Q: What does GGA-PBEsol give for the (001) surface of scheelite-type HfSiO4 (I41/a) (10.5 Å film)?
A: The electron affinity is 2.87 eV.

Task: estimate the DFT-LDA result for an atomically thin sheet of NbGaS₂Se₂ (Pm) (2 layers) (remark: doubtful).
Answer: work function 5.71 eV

Q: What does r²SCAN give for the (10-10) surface of C14 Laves phase Li₂Ca (P6₃/mmc) (15.9 Å film)?
A: The N(E) within ~0.2 eV of EF is 0.678 states/eV per atom.

Task: estimate the PBE+D3(BJ) result for the (100) surface of Sn₂HgAu₉ (C2) (8.7 Å film).
Answer: N(E) within ~0.2 eV of EF 0.318 states/eV per atom